Mg3Zn3SSe2Te3 (Pm) / hybrid DFT (HSE06) / calculated E_g: 2.3 eV
B7N6P (R3m, #160) / DFT (r2SCAN) / calculated E_g: 0.0 eV
Rb2Ag2SeTe (P-6m2, #187), under biaxial strain of -3% in the (10-10) plane, other dimensions fixed / ωB97X / calculated E_g: 4.8 eV
MnFeZn4 (P4/mmm, #123), +1.6% [100] uniaxial strain, lateral dimensions fixed / HISS / calculated E_g: 0.0 eV
ordered SrS0.5Te0.5 (P4/mmm, #123), fixed Ba2STe cell / DD-PBE0 / calculated E_g: 3.4 eV
hafnium(IV) sulfide (HfS2) (R-3m, #166), under 1 GPa pressure / evGW0@PBEsol / calculated E_g: 1.9 eV; vs expt.: HfS2 (phase not stated) at ambient pressure: band gap 1.96 eV (single crystal, 298 K, indirect, E perpendicular to c, optical transmission)
CdZn2O3 (P31m, #157), fixed MgZn2O3 cell / hybrid DFT (HSE06) / calculated E_g: 1.9 eV
Zn3STeSe (Cc) / evGW0@r2SCAN / calculated E_g: 2.7 eV